tetragonal Zr-Pd-Au compound Zr4PdAu in P4/mmm | DFT (PBEsol) | cell volume per atom: 20.0 Å^3/atom